Q: What does r²SCAN with spin–orbit coupling give for Zn5Ti [Immm]?
A: The magnetic anisotropy constant is 0.0012 MJ/m³ and the magnetic anisotropy energy is 0.0007 meV per magnetic atom.

Q: What does r²SCAN with spin–orbit coupling give for Cu2CoTi3S8 [R-3m]?
A: The magnetic anisotropy constant is -0.086 MJ/m³ and the magnetic anisotropy energy is -0.13 meV per magnetic atom.

Task: estimate the r²SCAN with spin–orbit coupling result for CoFeMg2Ge2 [Ibam].
Answer: magnetic anisotropy constant 0.65 MJ/m³ and magnetic anisotropy energy 0.20 meV per magnetic atom

Task: estimate the r²SCAN with spin–orbit coupling result for V5S4 [I4/m].
Answer: magnetic anisotropy constant -0.093 MJ/m³ and magnetic anisotropy energy -0.015 meV per magnetic atom

Q: What does r²SCAN with spin–orbit coupling give for Pt5Ni [P4/mmm]?
A: The magnetic anisotropy constant is -1.71 MJ/m³ and the magnetic anisotropy energy is -0.94 meV per magnetic atom.

Task: estimate the r²SCAN with spin–orbit coupling result for CrNaGeSe3 [P2_1/m].
Answer: magnetic anisotropy constant 0.0072 MJ/m³ and magnetic anisotropy energy 0.0061 meV per magnetic atom

Task: estimate the r²SCAN with spin–orbit coupling result for Mn2Ni9Bi [P4/mmm].
Answer: magnetic anisotropy constant 2.72 MJ/m³, magnetic anisotropy energy 0.24 meV per magnetic atom, magnetic anisotropy field 7.0 T, magnetic hardness parameter 1.89 and bound on the energy product 190 kJ/m³

Task: estimate the r²SCAN with spin–orbit coupling result for AgMnCaP [P4/nmm].
Answer: magnetic anisotropy constant 0.10 MJ/m³ and magnetic anisotropy energy 0.052 meV per magnetic atom